Computed values

According to r²SCAN, AlMg₃Pd₂ (space group Fd-3m, No. 227) has an ε2 at 3 eV excluding the intraband (Drude) term of 10 and an ε2 at 5 eV excluding the intraband (Drude) term of 3.7.

According to r²SCAN, PrPtSn (space group P-62m, No. 189) has an ε2 at 0.5 eV excluding the intraband (Drude) term of 19, an ε2 at 0.75 eV excluding the intraband (Drude) term of 11, an ε2 at 1 eV excluding the intraband (Drude) term of 23, an ε2 at 1.25 eV excluding the intraband (Drude) term of 27, an ε2 at 1.5 eV excluding the intraband (Drude) term of 28 and an ε2 at 2 eV excluding the intraband (Drude) term of 26.

According to r²SCAN, AlCaPt₂ (space group P6₃/mmc, No. 194) has an ε2 at 0.5 eV excluding the intraband (Drude) term of 77, an ε2 at 0.75 eV excluding the intraband (Drude) term of 51, an ε2 at 1 eV excluding the intraband (Drude) term of 29, an ε2 at 1.25 eV excluding the intraband (Drude) term of 17, an ε2 at 1.5 eV excluding the intraband (Drude) term of 9.6 and an ε2 at 2 eV excluding the intraband (Drude) term of 7.6.

At the r²SCAN level, OsPt₃Si₄Th₂ (space group P-4m2, No. 115) shows an ε2 at 0.5 eV excluding the intraband (Drude) term of 34, an ε2 at 0.75 eV excluding the intraband (Drude) term of 15, an ε2 at 1 eV excluding the intraband (Drude) term of 12, an ε2 at 1.25 eV excluding the intraband (Drude) term of 15, an ε2 at 1.5 eV excluding the intraband (Drude) term of 15 and an ε2 at 2 eV excluding the intraband (Drude) term of 21.

At the r²SCAN level, HSr₉Tl₄ (space group I4/m, No. 87) shows an ε2 at 0.5 eV excluding the intraband (Drude) term of 32, an ε2 at 0.75 eV excluding the intraband (Drude) term of 20, an ε2 at 1 eV excluding the intraband (Drude) term of 29, an ε2 at 1.25 eV excluding the intraband (Drude) term of 18, an ε2 at 1.5 eV excluding the intraband (Drude) term of 18 and an ε2 at 2 eV excluding the intraband (Drude) term of 12.

At the r²SCAN level, Al₅CuRh₄ (space group P4/mmm, No. 123) shows an ε2 at 0.5 eV excluding the intraband (Drude) term of 31, an ε2 at 0.75 eV excluding the intraband (Drude) term of 29, an ε2 at 1 eV excluding the intraband (Drude) term of 31, an ε2 at 1.25 eV excluding the intraband (Drude) term of 34, an ε2 at 1.5 eV excluding the intraband (Drude) term of 30 and an ε2 at 2 eV excluding the intraband (Drude) term of 15.

According to r²SCAN, BMgSc (space group P-3m1, No. 164) has an ε2 at 0.5 eV excluding the intraband (Drude) term of 41, an ε2 at 0.75 eV excluding the intraband (Drude) term of 62, an ε2 at 1 eV excluding the intraband (Drude) term of 47, an ε2 at 1.25 eV excluding the intraband (Drude) term of 37, an ε2 at 1.5 eV excluding the intraband (Drude) term of 27 and an ε2 at 2 eV excluding the intraband (Drude) term of 19.

At the r²SCAN level, Sr2In3Ga4Al (space group P-4m2) shows an ε2 at 0.5 eV excluding the intraband (Drude) term of 48, an ε2 at 0.75 eV excluding the intraband (Drude) term of 25, an ε2 at 1 eV excluding the intraband (Drude) term of 18, an ε2 at 1.25 eV excluding the intraband (Drude) term of 19, an ε2 at 1.5 eV excluding the intraband (Drude) term of 28 and an ε2 at 2 eV excluding the intraband (Drude) term of 29.

According to r²SCAN, Be₆Rh₅Zn (space group Immm, No. 71) has an ε2 at 0.5 eV excluding the intraband (Drude) term of 65, an ε2 at 0.75 eV excluding the intraband (Drude) term of 40, an ε2 at 1 eV excluding the intraband (Drude) term of 25, an ε2 at 1.25 eV excluding the intraband (Drude) term of 20, an ε2 at 1.5 eV excluding the intraband (Drude) term of 17 and an ε2 at 2 eV excluding the intraband (Drude) term of 18.

At the r²SCAN level, AuGe₃Ir₄La₂ (space group P-4m2, No. 115) shows an ε2 at 0.5 eV excluding the intraband (Drude) term of 56, an ε2 at 0.75 eV excluding the intraband (Drude) term of 32, an ε2 at 1 eV excluding the intraband (Drude) term of 26, an ε2 at 1.25 eV excluding the intraband (Drude) term of 34, an ε2 at 1.5 eV excluding the intraband (Drude) term of 27 and an ε2 at 2 eV excluding the intraband (Drude) term of 18.

According to r²SCAN, Nb₄RhW (space group P2/m, No. 10) has an ε2 at 3 eV excluding the intraband (Drude) term of 18 and an ε2 at 5 eV excluding the intraband (Drude) term of 17.

According to r²SCAN, ScAg5Zn6 (space group Immm) has an ε2 at 3 eV excluding the intraband (Drude) term of 10 and an ε2 at 5 eV excluding the intraband (Drude) term of 3.8.